Formula, Case, Method, Remark, ⁶⁷Zn quadrupole coupling constant (C_Q) [MHz]
low-density a-InGaZnO₄ (ρ = 5.53 g/cm³), "Zn atom (bonded to 4 O; to 5 O without the defect; 2.18 Å from the defect) at an O vacancy (charge 0; the missing O was bonded to 1 In, 1 Ga and 2 Zn; nearest metals In at 1.9 Å, Zn at 2.0 Å, Zn at 2.2 Å, Ga at 2.3 Å and Zn at 3.6 Å)", HSE06 on r²SCAN geometries, "such values missed their lab check; a learned potential made the glass; the sign means little, as η is near 1", -15.0